formula, case, functional, remark, "initial-state shift in O 1s core-electron binding energy (ΔCEBE) from its perfect-crystal value, for a single atom 3.1 Å from the defect center [eV]", "initial-state shift in O 1s core-electron binding energy (ΔCEBE) from its perfect-crystal value, for a single atom 3.2 Å from the defect center [eV]", "O 1s ΔBE (initial state, defective minus perfect crystal, 2-atom average at 3.3 Å from the defect center) [eV]", "initial-state shift in O 1s core-electron binding energy (ΔCEBE) from its perfect-crystal value, for a single atom 3.5 Å from the defect center [eV]", "initial-state shift in O 1s core-electron binding energy (ΔCEBE) from its perfect-crystal value, for a single atom 5.2 Å from the defect center [eV]"
monoclinic hafnia, "F_O–Ti_Hf center, O site (3 × Hf, 2.04–2.14 Å), q = +1", r2SCAN meta-GGA, such values missed their lab check, 0.22, 0.21, 0.24, 0.39, 0.37